According to HSE06 hybrid DFT, the point defect Pb_Pt (next to 11 Fe and 1 Mn) in MnFe₈Pt₃ (P2/m) (1 of 6 replaced) (remark: not the ground state; doubtful: it includes the strain energy of another functional's geometry) has a substitution energy E_sub of 2.33 eV.
According to r2SCAN meta-GGA, MoPt2Se4STe (P1) (remark: doubtful: it includes the strain energy of another functional's geometry) has a ΔH_mix relative to MoPt₂Se₅Te (Cm) and MoPt₂S₅Te (Cm) of -0.854 meV atom⁻¹.
At the rVV10 level, the point defect Cl_Te (site 1 of 3) in NbW₃S₅Te₃ (P3m1) (1 of 12 replaced) (remark: doubtful: the cells may differ in a second way, such as a distortion that only some of them made, so their differences needn't come from the stated change) shows a substitution energy E_sub of -0.71 eV.
At the r²SCAN+SOC level, the neutral point defect Hᵢ in PdZn₈ (I4/mmm) (supercell size: 27 atoms, chemical potential limit: Zn-rich) shows a defect formation enthalpy ΔHf of 1.27 eV.
According to GGA-PBEsol, the point defect As_Ru in RuAl₂ (I4/mmm) (1 of 9 replaced) has a calculated E_gap (HOMO-LUMO) of 0.000 eV.
According to rev-vdW-DF2, OsHBr₄Cl₂ (P-1) has an electronic density of states near the Fermi level (within about 0.4 eV) of 0.485 states/eV per atom, a spin polarization near the Fermi level of -13.19 %, a largest local spin magnetic moment μ_spin of 1.686 μB and a ΔH_mix relative to OsHBr₆ (C2/m) and OsHCl₆ (C2/m) of 2.776 meV atom⁻¹.
At the rVV10 level, As4SO3 (P1) (remark: doubtful: the cell and its end members may not have kept one structure) shows a ΔH_mix relative to AsS (C2/m) and AsO (C2/m) of 34.79 meV atom⁻¹.
At the DFT-LDA level, Pb substituting for In in In2GaAlTe4 (I-42m) (1 in 8) (remark: doubtful: it includes the strain energy of another functional's geometry) shows a substitution energy E_sub of 0.12 eV.